DFT results

Fm-3m Au(110) on R-3m KSmS2(0001), fit 3; r2SCAN+rVV10 with HSE06 band edges (remark: this method failed a lab check: a barrier's change between two metals on one substrate; 4f levels left out); n-type Schottky barrier height: 2.82 eV; p-type Schottky barrier height: 0.270 eV
HfO2(011) (Pbca) with an Au(111) overlayer; r2SCAN+rVV10 with HSE06 band edges (remark: this method failed a lab check: a barrier's change between two metals on one substrate); n-type Schottky barrier height: 3.20 eV; p-type Schottky barrier height: 2.81 eV; vs lab value: Au on HfO2: Schottky barrier for electrons = 3.7 eV (film, internal photoemission)
SrH2(001) with a Cr2AlC(0001) overlayer; r2SCAN+rVV10 with HSE06 band edges (remark: this method failed a lab check: a barrier's change between two metals on one substrate); n-type Schottky barrier height: 0.709 eV; p-type Schottky barrier height: 3.50 eV
LiF(001)–Cu(001) interface; r2SCAN+rVV10 with HSE06 band edges; n-type Schottky barrier height: 6.23 eV
Fm-3m LaTe(100) on R-3m CdCN2(01-12); r2SCAN+rVV10 with HSE06 band edges (remark: this method failed a lab check: a barrier's change between two metals on one substrate); n-type Schottky barrier height: 0.930 eV; p-type Schottky barrier height: 2.67 eV
Fm-3m TiN(100) on Cmc21 K2Se3(010); r2SCAN+rVV10 with HSE06 band edges (remark: this method failed a lab check: a barrier's change between two metals on one substrate); n-type Schottky barrier height: 0.146 eV; p-type Schottky barrier height: 1.34 eV
SrZn2As2(0001) with a Ti5Si3(0001) overlayer; r2SCAN+rVV10 with HSE06 band edges (remark: this method failed a lab check: a barrier's change between two metals on one substrate); n-type Schottky barrier height: 0.220 eV; p-type Schottky barrier height: 0.868 eV
cubic GaN(110) with a DyH2(111) overlayer; r2SCAN+rVV10 with HSE06 band edges (remark: this method failed a lab check: a barrier's change between two metals on one substrate; 4f levels left out); n-type Schottky barrier height: 0.685 eV; p-type Schottky barrier height: 2.32 eV
BiAlO3(11-20) with a Ta(110) overlayer; r2SCAN+rVV10 with HSE06 band edges (remark: this method failed a lab check: a barrier's change between two metals on one substrate); n-type Schottky barrier height: 0.720 eV; p-type Schottky barrier height: 2.96 eV
HfN(100)–1L-ZrS2 interface; r2SCAN+rVV10 with HSE06 band edges (remark: the sheet didn't stay whole; this method failed a lab check: a barrier's change between two contacts, against spectra); n-type Schottky barrier height: 0.312 eV; p-type Schottky barrier height: 1.67 eV
KNiF3(100) with a FePt(001) overlayer; r2SCAN+rVV10 with HSE06 band edges (remark: this method failed a lab check: a barrier's change between two metals on one substrate); n-type Schottky barrier height: 2.17 eV; p-type Schottky barrier height: 4.08 eV
Sr3V2O8(0001) with a LaSn3(111) overlayer; r2SCAN+rVV10 with HSE06 band edges (remark: this method failed a lab check: a barrier's change between two metals on one substrate); n-type Schottky barrier height: 0.535 eV; p-type Schottky barrier height: 4.70 eV
Pd(100)–1L-SnS interface; r2SCAN+rVV10 with HSE06 band edges (remark: the sheet didn't stay whole; this method failed a lab check: a barrier's change between two contacts, against spectra); n-type Schottky barrier height: 0.853 eV; p-type Schottky barrier height: 1.29 eV
SrAgP(10-10) with a Nb(110) overlayer; r2SCAN+rVV10 with HSE06 band edges (remark: this method failed a lab check: a barrier's change between two metals on one substrate); n-type Schottky barrier height: 0.902 eV; p-type Schottky barrier height: 0.0407 eV
SrF2(111)–Ag(001) interface; r2SCAN+rVV10 with HSE06 band edges; n-type Schottky barrier height: 3.45 eV
BAs(111)B with a Pb(111) overlayer, lattice match 2; r2SCAN+rVV10 with HSE06 band edges (remark: this method failed a lab check: a barrier's change between two metals on one substrate); n-type Schottky barrier height: 1.61 eV; p-type Schottky barrier height: 0.144 eV
PtSi on ZnS(001); r2SCAN with HSE06 band edges (remark: this method failed a lab check: a barrier's change between two contacts on one III–V crystal; this method failed a lab check: a barrier's change between two nitrides or other such compounds on Si or Ge); n-type Schottky barrier height: 1.68 eV; p-type Schottky barrier height: 1.68 eV
KO(110) with a K(110) overlayer; r2SCAN+rVV10 with HSE06 band edges (remark: this method failed a lab check: a barrier's change between two metals on one substrate); n-type Schottky barrier height: 1.29 eV; p-type Schottky barrier height: 2.95 eV
P42/mnm IrO2(100) on R-3m KPrS2(10-14); r2SCAN+rVV10 with HSE06 band edges (remark: this method failed a lab check: a barrier's change between two metals on one substrate; 4f levels left out); n-type Schottky barrier height: 1.41 eV; p-type Schottky barrier height: 1.67 eV
YScO3(001) with a ScAl3(110) overlayer; r2SCAN+rVV10 with HSE06 band edges (remark: this method failed a lab check: a barrier's change between two metals on one substrate); n-type Schottky barrier height: 3.07 eV; p-type Schottky barrier height: 3.23 eV
tetragonal PbTiO3(100) with a Pt(110) overlayer; r2SCAN+rVV10 with HSE06 band edges (remark: this method failed a lab check: a barrier's change between two metals on one substrate); n-type Schottky barrier height: 0.915 eV; p-type Schottky barrier height: 1.94 eV
Sc2O3(110)–Pd(111) interface; r2SCAN+rVV10 with HSE06 band edges; n-type Schottky barrier height: 2.95 eV
Ccce AuSn4(110) on P42/ncm AuBr(001), fit 2; r2SCAN+rVV10 with HSE06 band edges (remark: this method failed a lab check: a barrier's change between two metals on one substrate); n-type Schottky barrier height: 0.993 eV; p-type Schottky barrier height: 1.51 eV
Im-3m Ta(100) on Cmcm CaSO4(010); r2SCAN+rVV10 with HSE06 band edges (remark: this method failed a lab check: a barrier's change between two metals on one substrate); n-type Schottky barrier height: 2.60 eV; p-type Schottky barrier height: 5.62 eV
P6422 TaSi2(10-11) on Cmc21 Rb2S3(010); r2SCAN+rVV10 with HSE06 band edges (remark: this method failed a lab check: a barrier's change between two metals on one substrate); n-type Schottky barrier height: 0.667 eV; p-type Schottky barrier height: 1.73 eV
Cu2CdSiTe4(110) with a LiPb(11-20) overlayer; r2SCAN+rVV10 with HSE06 band edges (remark: this method failed a lab check: a barrier's change between two metals on one substrate); n-type Schottky barrier height: 0.727 eV; p-type Schottky barrier height: 0.413 eV
hexagonal CuI(10-10) with a hexagonal Co(10-10) overlayer; r2SCAN+rVV10 with HSE06 band edges (remark: this method failed a lab check: a barrier's change between two metals on one substrate); n-type Schottky barrier height: 2.07 eV; p-type Schottky barrier height: 0.519 eV
Fm-3m LaH2(110) on P63/mmc GaSe(0001); r2SCAN+rVV10 with HSE06 band edges (remark: this method failed a lab check: a barrier's change between two metals on one substrate); n-type Schottky barrier height: 0.119 eV; p-type Schottky barrier height: 1.67 eV
Sb(0001)–1L-GaSe interface; r2SCAN+rVV10 with HSE06 band edges (remark: this method failed a lab check: a barrier's change between two contacts, against spectra); n-type Schottky barrier height: 0.822 eV; p-type Schottky barrier height: 2.17 eV
Bi(01-12)–1L-MoSi2N4 interface; r2SCAN+rVV10 with HSE06 band edges (remark: this method failed a lab check: a barrier's change between two contacts, against spectra); n-type Schottky barrier height: 0.396 eV; p-type Schottky barrier height: 1.98 eV
CaCO3(0001) with a Bi4Se3(0001) overlayer; r2SCAN+rVV10 with HSE06 band edges (remark: this method failed a lab check: a barrier's change between two metals on one substrate); n-type Schottky barrier height: 4.01 eV; p-type Schottky barrier height: 3.13 eV
a-B2O3–4H-SiC interface; r2SCAN with hybrid band edges (remark: a learned potential made the glass; this method failed a lab check: barrier for electrons); CBM of the insulator relative to the semiconductor: 3.64 eV